Formula & Space group & System & Method & Mean nearest-neighbour (NN) spacing [Å] & Film thickness t from the outermost nuclear positions [Å] & Separation of the closest pair of atoms [Å] \\
\hline
CaCd2 & P63/mmc & (10-10) surface, 15.4 Å film & DFT (r2SCAN) & 3.079 & 14.25 & 2.911 \\
HfCu$_2$Al & P6$_3$/mmc & (10$\bar{1}$0) facet, 7.2 Å thick & DFT (r2SCAN) & 2.494 & 5.832 & 2.406 \\